Compound  Space group  System  Method  (0/-) CTL above the VBM [eV]  (0/-) CTL below the CBM [eV]
Ga₂SrGe₂O₈  P2₁/c  Li_Sr  r2SCAN with HSE06 band edges  1.61  3.53